Calculated properties

(2×2) phase of fcc-site O on Ir(111) at 1/4 ML coverage, surface Ir atom (bonded to 9 Ir, and to Si of the adsorbate; 1.2 Å below the adsorbate-free surface's top heavy atom) beside reacted SiH3(NEt2) (split into C4H11NSi (on Ir and O), OH (with O from the slab, with no bond to the surface) and H (on Ir)), coverage 0.98 per nm²
functional: r2SCAN+rVV10
remark: other products may be lower
Ir-Ir bond length (min): 2.66 Å
longest Ir-Ir bond distance: 2.75 Å
Ir–Si bond length to the adsorbate: 2.32 Å